1. conversion of Mo(NH<sub>2</sub>)F<sub>3</sub>* and H* to Mo(NH<sub>2</sub>)F<sub>2</sub>* and HF* on the mixed Mo–N termination of β-Mo<sub>2</sub>N(001): RPBE//rev-vdW-DF2 activation barrier with respect to the separately adsorbed reactants 1.69 eV
2. bixbyite In2O3 in Ia-3, Ca on In's site, charge +1, spin 1, on the In site with 6 O at a mean 2.18 Å, about Ci symmetry, nucleus: In with 5 O at 2.08 to 2.21 Å, 2.55 Å from the atom with the most spin, mean of 2 alike: r2SCAN on HSE06 geometries (remark: a lower, rearranged state exists) quadrupolar coupling constant C<sub>Q</sub> of ¹¹⁵In 101 MHz, net unpaired spin inside the atomic Voronoi polyhedron -0.006 electrons
3. reaction Ru(cymene)(chd)* → Ru(chd)* + cymene* on Ru(0001) precovered with 0.6 cymene per nm², 1.59 nm² cell, chd: 1,3-cyclohexadiene, cymene: p-cymene: harmonic transition-state theory on RPBE//rev-vdW-DF2 (remark: the barrier may be too high, as the path starts above the reactants' lowest state; any barrier to entering the layer is left out; may be too fast, as any rise to the separated fragments isn't counted) decadic logarithm of the reactive sticking coefficient at 300 °C in the absence of blocking by the layer -25.9
4. clean NiSi(010) (Pnma setting, b the shortest axis), W atom (bonded to 6 F, and to Si of the surface) of intact adsorbed WF6, surface concentration Γ = 0.89 nm⁻²: RPBE ΔSCF on r2SCAN+rVV10 geometries (remark: its lab check passed, but had no case like this; the thin slab distorts; the surface is metastable, as it has a lower form; partly dissociated, with a bond stretched by over 18%; its calibration, in a metal, may not carry over; at best metastable, as a reacted form is lower; less sure for a transition metal in a compound) W 4f7/2 BE (vs. E<sub>F</sub>, one-point calibration to experiment) 33.85 eV